Computed values

1. the reaction Ta(NH)Cl2* → Ta(NH)Cl* + Cl* on N-terminated ε-TaN(10-11): rev-vdW-DF2 (remark: the barrier may be far too high, as the path may not begin at the reactant's lowest pose) stretched Ta-Cl bond length in the TS geometry (bond breaking) 3.11 Å, imaginary frequency of the transition state (magnitude, rigid slab) 83 cm⁻¹, total net Bader charge of the adsorbed species in the TS geometry -0.33 e, zero-point energy correction to the forward activation energy -0.01 eV
2. InGaZnO4 in the amorphous phase, Zn atom (neighbours O at 1.96, 1.97, 1.97 and 2.38 Å; nearest metal In at 3.04 Å; 2.77 Å from the defect) at an O vacancy (charge +2; the missing O was bonded to 1 Ga and 2 Zn; nearest metals Zn at 2.2 Å, Ga at 2.5 Å, Zn at 2.8 Å, Ga at 3.1 Å and Ga at 3.5 Å): LAK on r²SCAN geometries (remark: such values missed their lab check; a learned potential made the glass) ⁶⁷Zn C_Q 46.3 MHz, asymmetry parameter η of the electric field gradient tensor 0.30
3. alpha-Al2O3, V_{O}, charge +1, spin 1/2, about C2 symmetry, nucleus: O with 4 Al at 1.84 to 1.98 Å, 1.84 Å from the atom with the most spin, mean of 2 alike: PBEsol on HSE06 geometries ¹⁷O A_iso -10.4 MHz, anisotropic part b of the ¹⁷O hyperfine interaction (A∥ = a_iso + 2b) -2.54 MHz, ¹⁷O quadrupole coupling constant 2.09 MHz, Voronoi spin population of the atom 0.019 electrons
4. the gas-phase reaction SnCl4(py) → SnCl4 + pyridine, py: pyridine: ωB97M(2)//PBE0-D3(BJ) (remark: not checked against measurements) bond strength as the dissociation enthalpy at T = 298 K 65.5 kJ mol⁻¹
5. bulk MgCl2 (R-3m), etch reaction MgCl2(s) + 2 HI(g) → MgI2(g) + 2 HCl(g): RPBE//r²SCAN+rVV10 (remark: only r2SCAN+rVV10 has a lab check's verdict) energy of the overall reaction per atom removed 1.39 eV
6. CH3CH(CH3)O transfer from adsorbed AlH(CH3CH(CH3)O) to the Al-terminated Al3Ti(110) surface (leaving adsorbed AlH): r²SCAN+rVV10//rev-vdW-DF2 (remark: this method puts whole depositions too far uphill) reaction energy with each species adsorbed separately 0.44 eV
7. bare NiSi(010), in the setting Pnma, whose b is the shortest axis, C atom (bonded to 3 H and C) of intact adsorbed Pt(MeCp)Me3, coverage 0.89 per nm²: r²SCAN ΔSCF on r²SCAN+rVV10 geometries (remark: not checked against measurements; the thin slab distorts; the surface is metastable, as it has a lower form; partly dissociated, with a bond stretched by over 18%; at best metastable, as a reacted form is lower; a charge-transfer final state, so the main line may lie higher) core-level C 1s binding-energy shift (relative to C bonded to 3 H and C in gaseous Pt(MeCp)Me3, after adding the adsorbate-free surface's work function) -0.84 eV, final-state (screening) part of the C 1s shift (relative to C bonded to 3 H and C in gaseous Pt(MeCp)Me3, after adding the adsorbate-free surface's work function) -1.40 eV
8. a free-standing (110) film of 8 cation layers cut from cubic (fluorite, Fm-3m) CeO2, with 6 H2O taken up on each face per 42 Å² cell: r²SCAN+rVV10 (remark: this method missed its lab check) surface energy σ (mean of both faces, relative to the crystal and free H2O at 0 K) -0.81 J/m^2, reaction energy per H2O taken up by the bare film (negative if exothermic) -0.975 eV